compound & symmetry & system & method & remark & result \\
\hline
one layer of pseudomorphic Co on Ru(0001) & - & - & RPBE & the added element's arrangement is assumed & WF 4.39 eV \\
otherwise H-saturated Si(001)(2×1) & - & reaction BH2* + H* → BH* + H2(g) (elimination from an adsorbed fragment; the group's H leaves with the other site's H) at the two atoms of one dimer (Si-BH2 and Si-H), lateral cell area of 2.36 nm² & transition-state theory on HSE06-D3(BJ)//r²SCAN+rVV10 & not checked against measurements & log10(k/s⁻¹) at 400 °C -7.0; log10(k/s⁻¹) at 600 °C -2.4; log10(k/s⁻¹) at 800 °C 0.6; log10(k/s⁻¹) at 1000 °C 2.6 \\
(101) surface of α-cristobalite SiO₂ bearing 2.4 trimethylsiloxy and 2.4 OH groups per square nanometer & - & C atom (in C3H6O2; bonded to 2 H and 2 C) of reacted EtCOOH (turned into C4H9O2 (with CH3 from the slab, on Si)), adsorbed at an areal density of 0.61/nm² & r²SCAN ΔSCF on r²SCAN+rVV10 geometries & its lab check passed, but had no case like this; one of several forms of this termination; other products may be lower & C 1s binding energy (referenced to the vacuum level of the adsorbate-free surface, calibrated to one measured line) 289.43 eV \\
Mo((CH3)3CN)2(N(CH3)2)2 adsorbed on Mo(110) precovered with 4.6 NH per nm² & - & lateral cell area: 1.75 nm² & rev-vdW-DF2 & - & net QTAIM charge on the adsorbate -1.65 e; adsorption-induced work function change -0.66 eV; maximum harmonic vibrational wavenumber of the adsorbate 3065 cm^-1 \\
melt-quenched amorphous InGaZnO₄ (quench rate 3 K/ps) & - & O atom (bonded to 3 In and 1 Zn; 2.73 Å from the defect) at an O vacancy holding one H (charge -1; as H on metal; the missing O was bonded to 1 In, 1 Ga and 1 Zn; nearest metals In at 1.7 Å, Ga at 1.8 Å, Zn at 2.1 Å, Zn at 2.8 Å and Ga at 3.1 Å) & LAK on r²SCAN geometries & such values missed their lab check; a learned potential made the glass; metals trap two of the electrons, and in HSE06 such forms are almost never as stable as charge +1 & ¹⁷O C_Q 1.85 MHz \\
4H-SiC & P63mc & interstitial N next to interstitial O, 4H polytype, charge 0, spin 1/2, about Cs symmetry, nucleus: N with 1 C at 1.35 Å and 2 Si at 1.72 to 1.83 Å, part of the defect and with the most spin & PBEsol on HSE06 geometries & this charge is never the stable one & a_iso(¹⁴N) 6.31 MHz; b(¹⁴N) in A∥ = a + 2b 15.2 MHz; ¹⁴N nuclear quadrupole coupling constant -0.87 MHz; local spin population from Voronoi analysis 0.292 electrons \\
pair of neutral Li and Al atoms in vacuum & - & lowest electronic state found, head-on collision, vs. center-of-mass energy & scalar-relativistic Hartree-Fock & not checked against measurements & closest-approach distance at 1000 eV 0.1971 Å; closest-approach distance at 3000 eV 0.1028 Å \\
amorphous In-Ga-Zn oxide (In:Ga:Zn = 10:1:1) & - & O atom (bonded to 4 In; 3.44 Å from the defect) at interstitial H (charge +1; as a hydroxyl; nearest metals In at 2.6 Å, In at 2.6 Å, Ga at 2.7 Å, In at 3.1 Å and Zn at 3.2 Å) & LAK on r²SCAN geometries & such values missed their lab check; a learned potential made the glass & ¹⁷O C_Q 1.43 MHz \\
CH₂C(C)CHCHC adsorbed on the (010) surface of ScSi with mixed Sc/Si termination (lattice parameters c < a < b) & - & - & rev-vdW-DF2 & this method missed its lab check & ΔEf [CH₄(g)/H₂(g) reference] 6.68 eV \\
180° domain wall on the (010) plane of Pca2_1 HfO₂ & - & with the tetragonal pattern reversed and the polar layers shifted by half a cell, at -2% biaxial strain across the polar axis & HSE06 on r²SCAN+rVV10 geometries & not checked against measurements & wall energy 370 mJ/m²; energy barrier for collective wall migration by one step (O remains in its cation tetrahedron) 258.0 mJ/m² \\
amorphous In₂O₃ & - & O atom (bonded to 4 In; 2.72 Å from the defect) at an O vacancy holding two H (charge +2; as one H on metal and a hydroxyl; the missing O was bonded to 4 In; nearest metals In at 2.1 Å, In at 2.5 Å, In at 2.8 Å, In at 2.9 Å and In at 3.5 Å) & r2SCAN & such values missed their lab check; a learned potential made the glass & ¹⁷O C_Q 2.97 MHz; electric-field-gradient (EFG) asymmetry η 0.86 \\
amorphous Al₂O₃ surface at a coverage of 7.2 OH per nm² & - & F atom (in a molecule with no bond to the surface; bonded to S; F-S 1.57 Å) of intact adsorbed SF4, adsorbed at an areal density of 0.90/nm² & r²SCAN ΔSCF on r²SCAN+rVV10 geometries & its lab check passed, but had no case like this; one small patch, and a learned potential made the glass; the surface is metastable, as it has a lower form; partly dissociated, with a bond stretched by over 18%; at best metastable, as a reacted form is lower; less sure, as electrons probably drifted into a level that the hole pulls down & F 1s binding energy (referenced to the vacuum level of the adsorbate-free surface, calibrated to one measured line) 694.00 eV \\
H-covered Si(001)-2×1, with its top layer of Ge & - & reaction H* + H* → H2(g) (recombinative desorption; both atoms leave one Ge atom) with both atoms from the first of two neighbouring top atoms that aren't dimerised (GeH-H and GeH-H), lateral cell area of 2.36 nm² & rev-vdW-DF2//r²SCAN+rVV10 & not checked against measurements & reaction energy with products at infinite separation 0.65 eV; ΔE(ads. products), pre-desorption reaction energy 0.90 eV \\
the gas-phase reaction WHCl5 → WCl5 + H & - & - & ωB97M-V//PBE0-D3(BJ) & not checked against measurements; spin-orbit coupling is treated only roughly & BDE_298 129.1 kJ/mol; ΔG (298 K, 1 bar) 98 kJ/mol; ΔG (500 K, 1 bar) 77 kJ/mol; ΔG (700 K, 1 bar) 55 kJ/mol \\